Computed values

Crystal & Symmetry & Case & Functional & Result \\
\hline
Cd2Hf5N4 & P63/mmc & - & r2SCAN & volume 14 Å³/atom \\
Ag2Nb2WO8F2 & Pc & (100) surface & r2SCAN & ionisation energy I at the semilocal level 8.44 eV; χ (semilocal DFT) 6.63 eV \\
CsLaO$_6$Th$_2$ & P2$_1$/m & (001) facet & r2SCAN & ionisation energy I at the semilocal level 2.12 eV; χ (semilocal DFT) -1.39 eV \\
AsIn$_4$P$_2$Sb & C2 & (102) facet & r2SCAN+rVV10 & specific surface energy 0.7 J/m^2 \\